Formula  System  Theory  Remark  Adiabatic ionization energy (AIE) [eV]
gaseous MoClBr4  name: tetrabromochloromolybdenum  ωB97M-V//ωB97X-D3(BJ)  not checked against measurements; unsure, as CCSD(T) disagrees; a ground state's spin is unsure  9.16
gaseous WMe3  name: trimethyltungsten  r2SCAN-D4//ωB97X-D3(BJ)  not checked against measurements; a ground state's spin is unsure  6.82